{"compound": "Mg5ZnO6", "space_group": "C2/m", "method": "hybrid DFT (HSE06)", "κ_ph(300 K) along a from HSE06 Boltzmann transport calculations [W/mK]": 17.96, "HSE06 phonon thermal conductivity in the b direction at 300 K from Boltzmann transport theory [W/mK]": 17.05, "c-axis lattice thermal conductivity at 300 K from the Boltzmann transport equation with HSE06 [W/mK]": 17.73, "Λ_50 at 300 K (phonon BTE, HSE06) [nm]": 72.4, "mean lattice contribution to the thermal conductivity at 300 K with all elements monoisotopic (Boltzmann equation, HSE06) [W/mK]": 18.01, "relative weight of the four-phonon channel in the scattering of phonons that carry heat, from HSE06-based Boltzmann transport at 300 K [%]": 8.0}
{"compound": "KSbP2S6", "space_group": "P21, no. 4", "method": "hybrid DFT (HSE06)", "κ_ph(300 K) along a from HSE06 Boltzmann transport calculations [W/mK]": 0.43, "HSE06 phonon thermal conductivity in the b direction at 300 K from Boltzmann transport theory [W/mK]": 0.41, "c-axis lattice thermal conductivity at 300 K from the Boltzmann transport equation with HSE06 [W/mK]": 0.33, "Λ_50 at 300 K (phonon BTE, HSE06) [nm]": 9.5, "mean lattice contribution to the thermal conductivity at 300 K with all elements monoisotopic (Boltzmann equation, HSE06) [W/mK]": 0.39, "relative weight of the four-phonon channel in the scattering of phonons that carry heat, from HSE06-based Boltzmann transport at 300 K [%]": 15.6}
{"compound": "BaTa4O6", "space_group": "P4/mmm, no. 123", "method": "hybrid DFT (HSE06)", "remark": "without scattering by electrons; metallic, and in good metals electrons carry most of the heat; the lattice part leaves out scattering by electrons, so may be too high", "κ_ph(300 K) along a from HSE06 Boltzmann transport calculations [W/mK]": 16.51, "HSE06 phonon thermal conductivity in the b direction at 300 K from Boltzmann transport theory [W/mK]": 16.51, "c-axis lattice thermal conductivity at 300 K from the Boltzmann transport equation with HSE06 [W/mK]": 7.62, "mean lattice contribution to the thermal conductivity at 300 K with all elements monoisotopic (Boltzmann equation, HSE06) [W/mK]": 13.63, "lattice thermal conductivity along the most conductive direction at 300 K from the Boltzmann transport equation with HSE06 [W/mK]": 16.51}
{"compound": "PdSeO4", "space_group": "C2/c, no. 15", "method": "hybrid DFT (HSE06)", "κ_ph(300 K) along a from HSE06 Boltzmann transport calculations [W/mK]": 8.05, "HSE06 phonon thermal conductivity in the b direction at 300 K from Boltzmann transport theory [W/mK]": 3.47, "c-axis lattice thermal conductivity at 300 K from the Boltzmann transport equation with HSE06 [W/mK]": 7.55, "Λ_50 at 300 K (phonon BTE, HSE06) [nm]": 41.8, "mean lattice contribution to the thermal conductivity at 300 K with all elements monoisotopic (Boltzmann equation, HSE06) [W/mK]": 6.31, "relative weight of the four-phonon channel in the scattering of phonons that carry heat, from HSE06-based Boltzmann transport at 300 K [%]": 35.4}
{"compound": "CaGd2Te4", "space_group": "P2/m, no. 10", "method": "hybrid DFT (HSE06)", "remark": "without scattering by spins", "κ_ph(300 K) along a from HSE06 Boltzmann transport calculations [W/mK]": 2.49, "HSE06 phonon thermal conductivity in the b direction at 300 K from Boltzmann transport theory [W/mK]": 3.16, "c-axis lattice thermal conductivity at 300 K from the Boltzmann transport equation with HSE06 [W/mK]": 1.84, "mean lattice contribution to the thermal conductivity at 300 K with all elements monoisotopic (Boltzmann equation, HSE06) [W/mK]": 2.44, "lattice thermal conductivity along the most conductive direction at 300 K from the Boltzmann transport equation with HSE06 [W/mK]": 3.16}
{"compound": "rock-salt MgS", "space_group": "Fm-3m", "method": "hybrid DFT (HSE06)", "κ_ph(300 K) along a from HSE06 Boltzmann transport calculations [W/mK]": 15.72, "HSE06 phonon thermal conductivity in the b direction at 300 K from Boltzmann transport theory [W/mK]": 15.72, "c-axis lattice thermal conductivity at 300 K from the Boltzmann transport equation with HSE06 [W/mK]": 15.72, "Λ_50 at 300 K (phonon BTE, HSE06) [nm]": 17.1, "mean lattice contribution to the thermal conductivity at 300 K with all elements monoisotopic (Boltzmann equation, HSE06) [W/mK]": 16.44, "relative weight of the four-phonon channel in the scattering of phonons that carry heat, from HSE06-based Boltzmann transport at 300 K [%]": 20.8}
{"compound": "GeSiO4", "space_group": "I-4, no. 82", "method": "hybrid DFT (HSE06)", "κ_ph(300 K) along a from HSE06 Boltzmann transport calculations [W/mK]": 11.74, "HSE06 phonon thermal conductivity in the b direction at 300 K from Boltzmann transport theory [W/mK]": 11.74, "c-axis lattice thermal conductivity at 300 K from the Boltzmann transport equation with HSE06 [W/mK]": 8.42, "Λ_50 at 300 K (phonon BTE, HSE06) [nm]": 16.9, "mean lattice contribution to the thermal conductivity at 300 K with all elements monoisotopic (Boltzmann equation, HSE06) [W/mK]": 10.71, "relative weight of the four-phonon channel in the scattering of phonons that carry heat, from HSE06-based Boltzmann transport at 300 K [%]": 41.0}
{"compound": "wurtzite GaN", "lab value": "thermal conductivity 2 W/(cm K) (single crystal, 1e+18 carriers per cm³, in the basal plane, 298 K, n-type, laser flash), thermal conductivity 200 W/(m K) (along c)", "method": "hybrid DFT (HSE06)", "κ_ph(300 K) along a from HSE06 Boltzmann transport calculations [W/mK]": 237.08, "HSE06 phonon thermal conductivity in the b direction at 300 K from Boltzmann transport theory [W/mK]": 237.08, "c-axis lattice thermal conductivity at 300 K from the Boltzmann transport equation with HSE06 [W/mK]": 231.88, "Λ_50 at 300 K (phonon BTE, HSE06) [nm]": 352.6, "mean lattice contribution to the thermal conductivity at 300 K with all elements monoisotopic (Boltzmann equation, HSE06) [W/mK]": 319.98, "relative weight of the four-phonon channel in the scattering of phonons that carry heat, from HSE06-based Boltzmann transport at 300 K [%]": 5.5}
{"compound": "TiSn3O8", "space_group": "Immm, no. 71", "method": "hybrid DFT (HSE06)", "κ_ph(300 K) along a from HSE06 Boltzmann transport calculations [W/mK]": 25.98, "HSE06 phonon thermal conductivity in the b direction at 300 K from Boltzmann transport theory [W/mK]": 19.59, "c-axis lattice thermal conductivity at 300 K from the Boltzmann transport equation with HSE06 [W/mK]": 17.27, "Λ_50 at 300 K (phonon BTE, HSE06) [nm]": 52.3, "mean lattice contribution to the thermal conductivity at 300 K with all elements monoisotopic (Boltzmann equation, HSE06) [W/mK]": 21.46, "relative weight of the four-phonon channel in the scattering of phonons that carry heat, from HSE06-based Boltzmann transport at 300 K [%]": 4.0}
{"compound": "NiSeO4", "space_group": "Cmcm", "method": "hybrid DFT (HSE06)", "remark": "without scattering by spins", "κ_ph(300 K) along a from HSE06 Boltzmann transport calculations [W/mK]": 9.49, "HSE06 phonon thermal conductivity in the b direction at 300 K from Boltzmann transport theory [W/mK]": 8.03, "c-axis lattice thermal conductivity at 300 K from the Boltzmann transport equation with HSE06 [W/mK]": 6.55, "mean lattice contribution to the thermal conductivity at 300 K with all elements monoisotopic (Boltzmann equation, HSE06) [W/mK]": 8.14, "lattice thermal conductivity along the most conductive direction at 300 K from the Boltzmann transport equation with HSE06 [W/mK]": 9.49}
{"compound": "GaGeO3", "space_group": "P-31m, no. 162", "method": "hybrid DFT (HSE06)", "κ_ph(300 K) along a from HSE06 Boltzmann transport calculations [W/mK]": 28.73, "HSE06 phonon thermal conductivity in the b direction at 300 K from Boltzmann transport theory [W/mK]": 28.73, "c-axis lattice thermal conductivity at 300 K from the Boltzmann transport equation with HSE06 [W/mK]": 20.32, "Λ_50 at 300 K (phonon BTE, HSE06) [nm]": 188.0, "mean lattice contribution to the thermal conductivity at 300 K with all elements monoisotopic (Boltzmann equation, HSE06) [W/mK]": 26.43, "relative weight of the four-phonon channel in the scattering of phonons that carry heat, from HSE06-based Boltzmann transport at 300 K [%]": 3.0}
{"compound": "CuZn2GaTe4", "space_group": "I-42m", "method": "hybrid DFT (HSE06)", "κ_ph(300 K) along a from HSE06 Boltzmann transport calculations [W/mK]": 10.51, "HSE06 phonon thermal conductivity in the b direction at 300 K from Boltzmann transport theory [W/mK]": 10.51, "c-axis lattice thermal conductivity at 300 K from the Boltzmann transport equation with HSE06 [W/mK]": 10.97, "Λ_50 at 300 K (phonon BTE, HSE06) [nm]": 182.1, "mean lattice contribution to the thermal conductivity at 300 K with all elements monoisotopic (Boltzmann equation, HSE06) [W/mK]": 10.89, "relative weight of the four-phonon channel in the scattering of phonons that carry heat, from HSE06-based Boltzmann transport at 300 K [%]": 14.8}
{"compound": "Ca2InSbN4", "space_group": "Pmn21, no. 31", "method": "hybrid DFT (HSE06)", "κ_ph(300 K) along a from HSE06 Boltzmann transport calculations [W/mK]": 23.37, "HSE06 phonon thermal conductivity in the b direction at 300 K from Boltzmann transport theory [W/mK]": 12.64, "c-axis lattice thermal conductivity at 300 K from the Boltzmann transport equation with HSE06 [W/mK]": 19.61, "Λ_50 at 300 K (phonon BTE, HSE06) [nm]": 93.2, "mean lattice contribution to the thermal conductivity at 300 K with all elements monoisotopic (Boltzmann equation, HSE06) [W/mK]": 18.77, "relative weight of the four-phonon channel in the scattering of phonons that carry heat, from HSE06-based Boltzmann transport at 300 K [%]": 4.2}
{"compound": "stannite-type CuZn2InS4", "method": "hybrid DFT (HSE06)", "κ_ph(300 K) along a from HSE06 Boltzmann transport calculations [W/mK]": 13.41, "HSE06 phonon thermal conductivity in the b direction at 300 K from Boltzmann transport theory [W/mK]": 13.41, "c-axis lattice thermal conductivity at 300 K from the Boltzmann transport equation with HSE06 [W/mK]": 13.53, "Λ_50 at 300 K (phonon BTE, HSE06) [nm]": 265.6, "mean lattice contribution to the thermal conductivity at 300 K with all elements monoisotopic (Boltzmann equation, HSE06) [W/mK]": 13.61, "four-phonon contribution to the total scattering rate of heat-carrying phonons at 300 K (HSE06) [%]": 16.7}
{"compound": "Mg2Si5N8", "space_group": "Cc", "method": "hybrid DFT (HSE06)", "κ_ph(300 K) along a from HSE06 Boltzmann transport calculations [W/mK]": 11.49, "HSE06 phonon thermal conductivity in the b direction at 300 K from Boltzmann transport theory [W/mK]": 7.87, "c-axis lattice thermal conductivity at 300 K from the Boltzmann transport equation with HSE06 [W/mK]": 13.55, "Λ_50 at 300 K (phonon BTE, HSE06) [nm]": 190.5, "mean lattice contribution to the thermal conductivity at 300 K with all elements monoisotopic (Boltzmann equation, HSE06) [W/mK]": 10.77, "relative weight of the four-phonon channel in the scattering of phonons that carry heat, from HSE06-based Boltzmann transport at 300 K [%]": 7.9}
{"compound": "Mg2ZnS3", "space_group": "Cc, no. 9", "method": "hybrid DFT (HSE06)", "κ_ph(300 K) along a from HSE06 Boltzmann transport calculations [W/mK]": 13.46, "HSE06 phonon thermal conductivity in the b direction at 300 K from Boltzmann transport theory [W/mK]": 11.58, "c-axis lattice thermal conductivity at 300 K from the Boltzmann transport equation with HSE06 [W/mK]": 13.71, "Λ_50 at 300 K (phonon BTE, HSE06) [nm]": 110.5, "mean lattice contribution to the thermal conductivity at 300 K with all elements monoisotopic (Boltzmann equation, HSE06) [W/mK]": 13.28, "relative weight of the four-phonon channel in the scattering of phonons that carry heat, from HSE06-based Boltzmann transport at 300 K [%]": 8.0}